Calculated properties

crystal; symmetry; case; method; remark; result
amorphous In-Zn mixed oxide with a molar In-to-Zn ratio of 2:1; -; "O atom (bonded to 2 In and 1 Zn; to 3 In and 1 Zn without the defect; 2.62 Å from the defect) at interstitial H (charge -1; as a hydroxyl; nearest metals In at 2.4 Å, In at 2.6 Å, Zn at 2.7 Å, Zn at 2.7 Å and In at 2.8 Å)"; HSE06 on r2SCAN geometries; "such values missed their lab check; a learned potential made the glass; it may ionize in a larger cell; metals trap two of the electrons, and in HSE06 such forms are almost never as stable as charge +1"; ¹⁷O quadrupole coupling constant (C_Q) 4.66 MHz
Ru; P6₃/mmc, no. 194; interstitial-substitutional C-Cl pair, with Cl replacing Ru and displaced from the ideal lattice site,, 96-site cell, pair separation 4.78 Å, no common host neighbours, C with 6 and Cl with 3 Ru neighbours; RPBE on rescaled r2SCAN geometries; "not checked against measurements; may include binding to the vacancy beside Cl; the interaction reaches far, so further shells and periodic images may matter"; E_b (positive if bound) 0.085 eV
gaseous WO(CH3)2Cl2; -; -; ωB97X-D3(BJ); -; dipole moment μ 2.01 D
aqueous cleavage of the Si-H bond of Si(OH)-H on an edge of a ten-atom cage cut from silicon and capped with H, as on a (100) face (a cluster model of silicon) by HF2⁻ with NH4⁺; -; 1 M pre-complexed etchant, +3 explicit H2O, direct reaction, no adduct formed; PBE0-D3(BJ)/SMD//B3LYP-D4; this method missed its lab check; "free energy of the pre-reaction complex with respect to the isolated reactants at 25 °C 17.4 kJ/mol; activation free energy ΔG‡ for Si–H scission with Si–F bond formation and 2 H transfers at 25 °C (referenced to infinitely separated reactants) 88.9 kJ/mol; ΔG_PC relative to isolated reactants (T = 25 °C) -57.3 kJ/mol"
cubic AsB; F4̄3m, no. 216; scandium replacing boron, most favourable atomic arrangement for each defect charge; DD-r2SCAN; not checked against measurements; "lowest principal value of the force dipole tensor at defect charge q = +1, Fermi level at the top of the valence band (positive when it dilates the crystal) 7.9 eV; middle principal elastic dipole moment at charge +1, Fermi level at VBM (sign convention: positive expands the crystal) 23.8 eV; maximum principal elastic dipole, charge +1, E_F − E_VBM = 0 (positive for expansion) 23.8 eV"
reaction MoCp(CO)2(NO)* + O* → Mo(CO)2(NO)* + cyclo[CH(O)CHCHCHCH]* on Mo(110) precovered with 4.6 O per nm²; -; surface cell area 1.75 nm²; rev-vdW-DF2; "this method missed its lab check on clean surfaces' barriers; the clean surface's value is doubtful; only an estimate, as no saddle converged; the clean surface's cell may differ in width; further bonds break past the saddle"; ΔΔE_TS (covered − clean, each vs. gas phase) -0.01 eV
clean (111) surface of aluminum; -; "band of the Mo-Cl stretch of Cl bonded to Mo (mixed with the Al-Cl stretch of Cl bonded to Al and Mo; one mode per cell) at the reacting site after the step MoO2Cl2 → MoO2Cl* + Cl*, cell area 1.1 nm²"; r2SCAN+rVV10; the product may have lower forms; "bond length averaged over the stretching bonds 2.298 Å; bond-parallel Cartesian force constant k_∥ between the two bonded atoms 12.2 eV/Å²; relative weight of the specified vibration in the band 67 %"
4H-CSi; -; carbon on the silicon site adjacent to magnesium replacing silicon, 4H polytype, charge 0, spin 1, on the hexagonal site of Si and the quasi-cubic site of Si, about C1 symmetry, nucleus: Mg with 4 C at 2.09 to 2.21 Å, part of the defect, 3.12 Å from the atom with the most spin; r2SCAN on HSE06 geometries; "the ground state is unsure; the isotropic part lacks core polarization"; "A_iso(²⁵Mg) 2.89 MHz; b(²⁵Mg) = (A∥ − a)/2 -1.37 MHz"